| Crystal | Symmetry | Theory | Volume [Å³ per atom] |
|---|---|---|---|
| LiLu$_{5}$Ti$_{2}$O$_{12}$ | P$\bar{1}$ | r²SCANh | 11.5 |
| Cs2ThBr6 | P-3m1 | r²SCAN+rVV10 | 37.6 |
| Ca$_{2}$FeO$_{4}$ | I4/mmm | r2SCAN | 11.7 |
| Hf$_{3}$Zr$_{2}$Ge$_{3}$ | P6$_{3}$/mcm | r2SCAN | 19.3 |
| Cs$_{4}$KAu$_{5}$ | P3m1 | PBE | 52.4 |
| Fe$_{2}$NiB | Pnma | r2SCAN | 9.8 |
| V2ReRu | Fm-3m | r2SCAN | 13.6 |
| CuVF$_{8}$ | P$\bar{1}$ | r²SCAN+U | 12.6 |